{"compound": "hexagonal CaPtSn (10-10)", "space_group": "P-62m, hexagonal", "system": "12.7 Å thick film", "method": "r²SCAN+SOC", "density of states within about 0.2 eV of the Fermi energy [states/eV per atom]": 0.476}
{"compound": "monoclinic Pt3Sn4", "space_group": "C2/m, monoclinic", "method": "r2SCAN", "density of states within about 0.2 eV of the Fermi energy [states/eV per atom]": 0.296}
{"compound": "MnFeSn4", "space_group": "I422", "system": "(100) surface, 9.7 Å film", "method": "r2SCAN", "density of states within about 0.2 eV of the Fermi energy [states/eV per atom]": 0.684, "spin polarization ratio near the Fermi energy [%]": -33.65, "maximum atom-resolved spin moment [Bohr magnetons]": 3.611}
{"compound": "tetragonal W2Cr", "space_group": "I4/mmm, tetragonal", "method": "HSE06", "density of states within about 0.2 eV of the Fermi energy [states/eV per atom]": 0.365, "mean carrier speed at the Fermi energy [10⁵ m/s]": 7.394}
{"compound": "hexagonal Zr3PtPd2Zn3 (10-10)", "space_group": "P-62m, hexagonal", "system": "18.5 Å thick film", "method": "MGGAC", "density of states within about 0.2 eV of the Fermi energy [states/eV per atom]": 0.717}
{"compound": "tetragonal HfZrAg (1 0 0)", "space_group": "I4mm, tetragonal", "system": "6.4 Å thick film", "method": "HSE06", "density of states within about 0.2 eV of the Fermi energy [states/eV per atom]": 0.797}
{"compound": "rhombohedral La2PtAl (11-20)", "space_group": "R3m, rhombohedral", "system": "9.1 Å thick film", "method": "HSE12", "density of states within about 0.2 eV of the Fermi energy [states/eV per atom]": 0.602}
{"compound": "TaW", "space_group": "P-1", "system": "(100) surface, 10.5 Å film", "method": "LDA", "density of states within about 0.2 eV of the Fermi energy [states/eV per atom]": 0.937}
{"compound": "tetragonal ScZrGe (0 0 1)", "space_group": "P4/nmm, tetragonal", "system": "15.0 Å thick film", "method": "GAM", "density of states within about 0.2 eV of the Fermi energy [states/eV per atom]": 0.761}
{"compound": "orthorhombic BaMnN3", "space_group": "Cmcm, orthorhombic", "method": "HSE06", "density of states within about 0.2 eV of the Fermi energy [states/eV per atom]": 0.252}
{"compound": "tetragonal Ti4TaRu5 (1 1 0)", "space_group": "P4/mmm, tetragonal", "system": "6.5 Å thick film", "method": "PBEsol", "remark": "doubtful", "density of states within about 0.2 eV of the Fermi energy [states/eV per atom]": 0.775}
{"compound": "tetragonal Rh3Cu4 (1 1 0)", "space_group": "I4/mmm, tetragonal", "system": "3.8 Å thick film", "method": "LDA", "density of states within about 0.2 eV of the Fermi energy [states/eV per atom]": 1.657}
{"compound": "tetragonal Ti3PdNi2 (1 1 0)", "space_group": "P4/mmm, tetragonal", "system": "7.9 Å thick film", "method": "HSEsol", "density of states within about 0.2 eV of the Fermi energy [states/eV per atom]": 0.705}
{"compound": "tetragonal Fe3Pt (1 0 0)", "space_group": "I4/mmm, tetragonal", "system": "5.5 Å thick film", "method": "HSE06", "remark": "doubtful: the run may have ended in a false, metastable or unconverged electronic or spin state", "density of states within about 0.2 eV of the Fermi energy [states/eV per atom]": 0.324, "spin polarization ratio near the Fermi energy [%]": -34.00, "maximum atom-resolved spin moment [Bohr magnetons]": 3.446}
{"compound": "trigonal PtAgBi2 (10-10)", "space_group": "P-3m1, trigonal", "system": "11.5 Å thick film", "method": "PBEsol", "density of states within about 0.2 eV of the Fermi energy [states/eV per atom]": 0.421}
{"compound": "tetragonal Ag4Cu3 (0 0 1)", "space_group": "I4/mmm, tetragonal", "system": "12.6 Å thick film", "method": "r2SCAN", "density of states within about 0.2 eV of the Fermi energy [states/eV per atom]": 0.264}
{"compound": "monoclinic Ca2GaAl2 (0 1 0)", "space_group": "C2/m, monoclinic", "system": "8.9 Å thick film", "method": "HSE03", "density of states within about 0.2 eV of the Fermi energy [states/eV per atom]": 0.504}
{"compound": "SrMgGa4", "space_group": "P-6m2", "system": "(11-20) surface, 4.4 Å film", "method": "r2SCAN", "remark": "doubtful", "density of states within about 0.2 eV of the Fermi energy [states/eV per atom]": 0.555}
{"compound": "CaY2Cu6", "space_group": "P6/mmm", "system": "(10-10) surface, 6.3 Å film", "method": "PBEsol", "remark": "doubtful", "density of states within about 0.2 eV of the Fermi energy [states/eV per atom]": 0.742}
{"compound": "tetragonal YScAs (1 0 1)", "space_group": "P4/nmm, tetragonal", "system": "10.8 Å thick film", "method": "r2SCAN", "density of states within about 0.2 eV of the Fermi energy [states/eV per atom]": 1.129}
{"compound": "cubic Ti2WAl", "space_group": "Fm-3m, cubic", "method": "PBEsol", "remark": "doubtful: the average over energy may be far from the value at the Fermi level itself, and can even change the other way", "density of states within about 0.2 eV of the Fermi energy [states/eV per atom]": 0.697}
{"compound": "orthorhombic ScAu2Si (0 0 1)", "space_group": "Cmcm, orthorhombic", "system": "13.9 Å thick film", "method": "PBEsol", "density of states within about 0.2 eV of the Fermi energy [states/eV per atom]": 0.487}
{"compound": "Co3PtPd2", "space_group": "C2/m", "method": "r2SCAN", "density of states within about 0.2 eV of the Fermi energy [states/eV per atom]": 0.878, "spin polarization ratio near the Fermi energy [%]": -71.44, "maximum atom-resolved spin moment [Bohr magnetons]": 2.132}
{"compound": "GdSi (gadolinium monosilicide)", "system": "slab cut parallel to the (010) plane, approx. thickness 8 Å, Zr instead of the outermost Gd", "method": "r2SCAN", "density of states within about 0.2 eV of the Fermi energy [states/eV per atom]": 0.451, "spin polarization ratio near the Fermi energy [%]": 8.45, "maximum atom-resolved spin moment [Bohr magnetons]": 7.144}